Computed values

crystal, system, theory, remark, result
"aminated monoclinic HfO2(001), with 3.8 bridging NH2 and 3.8 bridging OH per nm²", "C atom (in C7H5CoO2; bonded to O and Co) of reacted CoCp(CO)2 (turned into C7H7CoNO2 (with NH2 from the slab, on Hf)), coverage 0.95 per nm²", r2SCAN ΔSCF on r2SCAN+rVV10 geometries, "not checked against measurements; the surface is metastable, as it has a lower form; other products may be lower; less sure, as electrons probably drifted into a level that the hole pulls down", core-level C 1s binding-energy shift (relative to C bonded to O and Co in gaseous CoCp(CO)2) -2.22 eV; final-state (screening) part of the C 1s shift (relative to C bonded to O and Co in gaseous CoCp(CO)2) -1.53 eV
dehydrated amorphous SiO2 surface exposing strained silicon atoms and bearing 1.4 free OH groups per square nanometer, "C atom (bonded to H and 2 C; C-C 1.37 to 1.44 Å) of intact adsorbed MgCp2, coverage 0.69 per nm²", PBEsol ΔSCF on r2SCAN+rVV10 geometries, "not checked against measurements; one small patch, and a learned potential made the glass; the surface is metastable, as it has a lower form; partly dissociated, with a bond stretched by over 18%; at best metastable, as a reacted form is lower", "ΔE_B(C 1s) relative to C bound to H, 2 C and Mg in the free Mg(C5H5)2 molecule 1.20 eV"